First-principles data

Within WC, MnBiNbO5 [P1] is found to have a calculated widest gap near the Fermi level of 1.881 eV and a calculated gap between filled and empty levels of 1.881 eV. Within HSE06, neutral vanadium on the Zr site in Zr2V3Pt [P6_3/mmc] (supercell size: 36 atoms) is found to have a density of states within about 0.4 eV of the Fermi level of 0.614 states/eV per atom. Within HSE06, Ba3MnSb2O6(10-10) surface [P-3m1] (15.0 Å slab) is found to have a work function of 2.86 eV. La3Ir7Rh2 [R-3m] was studied in PBEsol, where its volume equals 18.0 Å³/atom.